With TPSS, we obtain for Ru substituting for Co (Ru_{Co}) in CoFe₇ in No. 229 (1 of 4 replaced) a density of states N(E) averaged over approximately E_F ± 0.4 eV of 0.806 states/eV per atom, a spin polarisation of the electronic states near the Fermi level of 23.76 %, a cell spin magnetic moment of 70.38 μB and a maximum spin magnetic moment on a single atom of 2.364 μB.
Calculations on a neutral Mo-on-As antisite (Mo_{As}) (next to 2 Hf and 4 Mo) in MoHfAs₂ in No. 44 (36-atom supercell) with PBEsol yield a density of states N(E) averaged over approximately E_F ± 0.4 eV of 0.342 states/eV per atom.
Calculations on WTaCN in No. 25 (-2% biaxial strain in the (001) plane, indexed on the ordered cell) with r2SCAN yield a density of states N(E) averaged over approximately E_F ± 0.4 eV of 0.088 states/eV per atom.
Calculations on CuS in Cmcm with LDA yield a density of states N(E) averaged over approximately E_F ± 0.4 eV of 0.292 states/eV per atom.
With PBE, we obtain for A15 Ta₃Si (remark: doubtful) a density of states N(E) averaged over approximately E_F ± 0.4 eV of 0.887 states/eV per atom.
Calculations on Ga substituting for Ge (Ga_{Ge}) in BeGeAs₂ in No. 160 (1 of 7 replaced) with PBEsol yield a density of states N(E) averaged over approximately E_F ± 0.4 eV of 0.129 states/eV per atom.
Calculations on WNb₂CN₂ in No. 156 with r2SCAN yield a density of states N(E) averaged over approximately E_F ± 0.4 eV of 0.143 states/eV per atom.
With PBE, we obtain for a substitutional Mn atom (Mn_{Fe}) in bcc Fe in No. 229 (1 of 32 replaced) a density of states N(E) averaged over approximately E_F ± 0.4 eV of 0.940 states/eV per atom, a spin polarisation of the electronic states near the Fermi level of 32.48 %, a cell spin magnetic moment of 68.33 μB and a maximum spin magnetic moment on a single atom of 2.360 μB.